Computed values

Compound	Space group	System	Method	Remark	Result	lab value
body-centered cubic elemental potassium	-	(001) face, 5.2 Å thick	GGA-PBEsol	-	vacuum work function 2.24 eV	K (Im-3m): work function = 2.2 eV (approximate value, photoelectric)
InAlO3	R3c	-	GGA-PBEsol	-	CBM effective mass 0.29 mₑ	-
monoclinic NaAgGeS₃	P2₁	-	GGA-PBE	-	CBM effective mass 0.28 mₑ	-
rhombohedral GeSi₂N₄	R3m	Sb-on-Ge substitution (4-fold site), 1 out of 4	LAK	doubtful: it includes the strain energy of another functional's geometry	substitution energy E_sub 4.49 eV	-
rhombohedral GeSb₂Se₂Te₂	R3m	neutral Ge-on-Se antisite (next to 3 Sb), vs. pure elements, 28 atoms/cell	rev-vdW-DF2	-	E_form 0.85 eV	-
CaGe2	P-3m1	Na substituting for Ca, 1 in 9	GGA-PBEsol	doubtful: it includes the strain energy of another functional's geometry	substitution energy E_sub 1.12 eV	-
trigonal MgCdZnO₃	P3m1	neutral Cd vacancy, 24-atom simulation cell	GGA-PBE	-	mean radial shift ⟨Δr⟩ of the defect's first neighbours (negative if inward) 0.102 Å; maximum change in position of a host atom 0.114 Å	-
orthorhombic MgZr₂O₅	Cmcm	(001) face, 15.6 Å thick	SevenNet-l3i5 (machine-learned potential)	-	surface energy σ 1.36 J/m2	-
trigonal Pt₉GaSn₂	P3̄m1	-	r²SCAN	doubtful: it includes the strain energy of another functional's geometry	ΔHf -0.43 eV atom⁻¹	-
monoclinic IrPtSi₂	P2₁/m	(001) face, 6.0 Å thick	GGA-PBEsol	-	density of states N(E) averaged over approximately EF ± 0.2 eV 0.369 states/eV per atom	-
monoclinic Ge₄STe₃	Pm	As-on-Te substitution (site 2 of 3), with 16.7% arsenic	GGA-PBE	-	computed largest gap near EF 0.407 eV; computed energy gap between occupied and unoccupied states 0.000 eV	-
α-caesium chloride	Pm3̄m	(110) face, 23.0 Å thick	PET-OMat-S (machine-learned potential)	-	surface energy σ 0.14 J/m2	-
orthorhombic In₂GaP₃	Imm2	-	SevenNet-0 (machine-learned potential)	-	average volume per atom 24.4 Å³/atom	-
wurtzite cadmium(II) selenide	-	(101̄0) face, 3.8 Å thick	HSE06+D3(BJ)	-	ionisation energy 6.19 eV	CdSe (wurtzite, P63mc): ionisation energy = 6.5 eV
Zr₂AlN MAX phase	-	neutral interstitial H, 32-atom simulation cell	revPBE	-	density of states N(E) averaged over approximately EF ± 0.4 eV 0.365 states/eV per atom	-
orthorhombic PbSn₃O₈	Cmmm	(100) face, 10.2 Å thick	HSE06@PBE	-	conduction band minimum below the vacuum level 6.78 eV	-